Calculated properties

PdPt2Au in Pmma
functional: r2SCAN meta-GGA
calculated density: 18.31 g/cm3
energy relative to competing phases: 5 meV/atom
cohesion energy: 4.77 eV atom⁻¹
total DOS at the Fermi energy: 1.08 per eV per atom

Ti2MnNiGeSi in Pmn21, double counting: fixed, bands: pbesol, kelvin: 600
functional: PBEsol+DMFT at 600 K with a fixed double counting
minimum of the magnetic-ion character at the VBM and at the CBM (DMFT, 0 if gapless or if the gap is set by a wide band): 0.00 %

NaBaTaTcO6 in F-43m, (210) surface
functional: r2SCAN meta-GGA
surface energy per unit area: 1.47 J m⁻²

TiMnRuAl in F-43m
functional: r2SCAN+rVV10
V/N: 13.8 Å³/atom

SnGeSi2 in P2_1/m
functional: r2SCAN meta-GGA
magnetization M: 0.00 Bohr magnetons per atom

Sc3AsO6 in P2_1/c
functional: r2SCAN+rVV10
formation enthalpy: -3.15 eV atom⁻¹

V3Si4O10F2 in C2/m
functional: r2SCAN+rVV10
formation enthalpy: -2.91 eV atom⁻¹

FeCuC in P-1
functional: r2SCAN meta-GGA
V/N: 11.2 Å³/atom